DFT results

Crystal; Space group; Theory; Remark; Total magnetic moment per atom [μ_B/atom]
Ni5SnSe2; I4/mmm; r2SCAN; the magnetic order is undecided; 0.0
monoclinic HgGa₄Sb₄Te; Cm; HSE06; -; 0.0
Na4Sr2TiAs4; Cc; HSE06; -; 0.0
orthorhombic Ta₂AsS₁₀; P2₁2₁2; r²SCAN+D4; -; 0.0
tetragonal CuZn₂GaS₄; I4̄2m; HSE06; -; 0.0
monoclinic CuMo₂O₇; P2/c; r²SCAN+U; -; 0.0
Ra3Sr3Sb2N2; P63/mmc; r²SCAN+rVV10; -; 0.0
tetragonal Pb₂OSe; P4/nmm; r2SCAN; -; 0.0
orthorhombic Mn₆FeCo₅; Immm; r2SCAN; -; 1.9
trigonal Ta₃Cr₈Al; P3m1; r2SCAN; -; 0.0
trigonal CaAs₂O₆; P3̄1m; r2SCAN; -; 0.0
monoclinic Ca₃Nd₂Ge₄; P2₁/c; r2SCAN; 4f moments left out; 0.0
sulvanite-type Cu₃VSe₄; -; r2SCAN; -; 0.0
monoclinic CrCoSi₂; P2₁; r2SCAN; -; 0.2
cubic Zr₃Hg; Pm3̄n; r2SCAN; -; 0.0
monoclinic Ba(N₃)₂; P2₁/m; HSE06; -; 0.0
wurtzite-stannite Cu₂ZnSnS₄; -; r2SCAN; -; 0.0
monoclinic HfZr₅N₅; C2/m; r2SCAN; -; 0.0
trigonal Sc₃Ru₂Au; P3̄m1; r2SCAN; -; 0.0
CaPbTi2O6; P4/mmm; HSE06; -; 0.0
hexagonal Nb₃GaC₂; P6₃/mmc; r2SCAN; -; 0.0
tetragonal Tb₂Fe₃Si₅; P4/mnc; r2SCAN; 4f moments left out; 0.0
trigonal K₂Mg₂Si₂O₇; P3̄1m; r2SCAN; -; 0.0
1T-RhTe₂; -; r²SCAN+D4; -; 0.0